Simulation summary

Calculations on gaseous Ir(dmae)⁻ (quartet, anion of: (2-dimethylaminoethoxo)iridium) with ωB97M-V//ωB97X-D3(BJ) (remark: a ground state's spin is unsure) yield an electronic energy of the doublet relative to the quartet of 0.14 eV. With ωB97M-V//ωB97X-D3(BJ), we obtain for gaseous MoH2F2⁻ (quartet, anion of: difluorodihydridomolybdenum) (remark: a ground state's spin is unsure) an electronic energy of the doublet relative to the quartet of 0.06 eV. With PBE0-D3(BJ)//ωB97X-D3(BJ), we obtain for gaseous RuCl3(NH2)⁻ (quartet, anion of: amidotrichlororuthenium) (remark: a ground state's spin is unsure) an electronic energy of the doublet relative to the quartet of 0.19 eV. Calculations on gaseous NI⁻ (quartet, in loosely held pieces, anion of: nitrogen monoiodide) with ωB97M-V//ωB97X-D3(BJ) yield an electronic energy of the doublet relative to the quartet of 0.35 eV. Calculations on gaseous Co(iPr-amd)⁻ (quartet, anion of: (N,N'-diisopropylacetamidinato)cobalt) with B2GP-PLYP-D3(BJ)//ωB97X-D3(BJ) (remark: the doublet is spin-contaminated, so the true gap may differ much; a ground state's spin is unsure) yield an electronic energy of the doublet relative to the quartet of -0.10 eV. With PBE0-D3(BJ)//ωB97X-D3(BJ), we obtain for gaseous CoF(CO)3⁺ (quartet, cation of: tricarbonylfluorocobalt) (remark: a ground state's spin is unsure) an electronic energy of the doublet relative to the quartet of 0.24 eV. Calculations on gaseous IrF3⁻ (quartet, anion of: iridium trifluoride) with ωB97M-V//ωB97X-D3(BJ) (remark: a ground state's spin is unsure) yield an electronic energy of the doublet relative to the quartet of 0.04 eV. With PBE0-D3(BJ)//ωB97X-D3(BJ), we obtain for gaseous CoH2Cl⁻ (quartet, anion of: chlorodihydridocobalt) an electronic energy of the doublet relative to the quartet of 0.50 eV. With PBE0-D3(BJ)//ωB97X-D3(BJ), we obtain for gaseous CoCl2(PMe3) (name: dichloro(trimethylphosphine)cobalt) (remark: the doublet is spin-contaminated, so the true gap may differ much) an electronic energy of the doublet relative to the quartet of 0.46 eV. With PBE0-D3(BJ)//ωB97X-D3(BJ), we obtain for gaseous TiI (name: titanium monoiodide) (remark: the doublet is spin-contaminated, so the true gap may differ much) an electronic energy of the doublet relative to the quartet of 0.61 eV. With r2SCAN-D4//ωB97X-D3(BJ), we obtain for gaseous Nb(NtBu)H⁻ (quartet, anion of: (tert-butylimido)hydridoniobium) (remark: the doublet is spin-contaminated, so the true gap may differ much; a ground state's spin is unsure) an electronic energy of the doublet relative to the quartet of 0.10 eV. With PBE0-D3(BJ)//ωB97X-D3(BJ), we obtain for gaseous Fe(acac)2⁻ (quartet, anion of: bis(acetylacetonato)iron) (remark: the doublet is spin-contaminated, so the true gap may differ much) an electronic energy of the doublet relative to the quartet of 0.49 eV. Calculations on gaseous TaBr2 (name: tantalum dibromide) with PBE0-D3(BJ)//ωB97X-D3(BJ) (remark: the doublet is spin-contaminated, so the true gap may differ much; a ground state's spin is unsure) yield an electronic energy of the doublet relative to the quartet of 0.26 eV. Calculations on gaseous Mo(OH)2⁺ (quartet, cation of: dihydroxomolybdenum) with ωB97M-V//ωB97X-D3(BJ) (remark: the doublet is spin-contaminated, so the true gap may differ much) yield an electronic energy of the doublet relative to the quartet of 0.41 eV. Calculations on gaseous RuHF3⁻ (quartet, anion of: trifluorohydridoruthenium) with r2SCAN-D4//ωB97X-D3(BJ) yield an electronic energy of the doublet relative to the quartet of 0.65 eV. Calculations on gaseous IrMeCl2⁺ (quartet, cation of: dichloro(methyl)iridium) with ωB97M-V//ωB97X-D3(BJ) (remark: a ground state's spin is unsure) yield an electronic energy of the doublet relative to the quartet of 0.03 eV. With ωB97M-V//ωB97X-D3(BJ), we obtain for gaseous MnO2 (name: manganese dioxide) (remark: the doublet is spin-contaminated, so the true gap may differ much) an electronic energy of the doublet relative to the quartet of 0.59 eV. Calculations on gaseous WF(OH)⁻ (quartet, anion of: fluoro(hydroxo)tungsten) with r2SCAN-D4//ωB97X-D3(BJ) (remark: the doublet is spin-contaminated, so the true gap may differ much) yield an electronic energy of the doublet relative to the quartet of 0.07 eV. With B2GP-PLYP-D3(BJ)//ωB97X-D3(BJ), we obtain for gaseous RuMe2⁺ (quartet, cation of: dimethylruthenium) (remark: the doublet is spin-contaminated, so the true gap may differ much) an electronic energy of the doublet relative to the quartet of 0.51 eV. With ωB97M-V//ωB97X-D3(BJ), we obtain for gaseous RhF2(NH2)⁺ (quartet, cation of: amidodifluororhodium) (remark: the doublet is spin-contaminated, so the true gap may differ much; a ground state's spin is unsure) an electronic energy of the doublet relative to the quartet of 0.11 eV. Calculations on gaseous Ni(OMe)2⁺ (quartet, cation of: dimethoxonickel) with ωB97M-V//ωB97X-D3(BJ) (remark: the doublet is spin-contaminated, so the true gap may differ much; a ground state's spin is unsure) yield an electronic energy of the doublet relative to the quartet of 0.01 eV. With B2GP-PLYP-D3(BJ)//ωB97X-D3(BJ), we obtain for gaseous RhCp⁻ (quartet, anion of: (cyclopentadienyl)rhodium) (remark: the doublet is spin-contaminated, so the true gap may differ much) an electronic energy of the doublet relative to the quartet of 0.36 eV. Calculations on gaseous Ru(OAc) (name: (acetato)ruthenium) with ωB97M-V//ωB97X-D3(BJ) yield an electronic energy of the doublet relative to the quartet of 0.32 eV. Calculations on gaseous IrBr⁻ (quartet, anion of: iridium monobromide) with ωB97M-V//ωB97X-D3(BJ) (remark: a ground state's spin is unsure) yield an electronic energy of the doublet relative to the quartet of 0.09 eV.